crystal; system; functional; remark; result
bare (110)-oriented tungsten surface; "N atom (bonded to 2 C and Hf, and to W of the surface; one of 3 alike) of intact adsorbed HfCp(NMe2)3, coverage 0.88 × 10¹⁴ cm⁻²"; PBEsol ΔSCF on r2SCAN+rVV10 geometries; not checked against measurements; core-level N 1s binding-energy shift (relative to N bonded to 2 C and Hf in gaseous HfCp(NMe2)3, after adding the adsorbate-free surface's work function) 1.06 eV
amorphous HfO2 film with TaN(001) top and bottom electrodes and 4.8 × 10¹⁴ cm⁻² of extra oxygen; "N atom (bonded to 6 Ta at 2.17 to 2.30 Å; 3.1 Å from the defect's centre; 2.2 Å into the electrode from the electrode's outer plane) at an N vacancy (4.4 Å into the electrode from the electrode's outer plane) in a stack"; r2SCAN ΔSCF; "atoms' shifts narrowly missed their lab check; one small model of the interface; the stack has a lower, rebuilt form"; core-level N 1s binding-energy shift (relative to the same atom without the defect) -0.17 eV